Simulation summary

With HSE06 on r²SCAN geometries, we obtain for a Zn atom (bonded to 4 O at 1.86 to 2.34 Å) in amorphous InGaZnO4 (cooled at 270 K/ps) (defect-free, quenched sample 8) (remark: such values missed their lab check; a learned potential made the glass) a C_Q(⁶⁷Zn) of 43.7 MHz.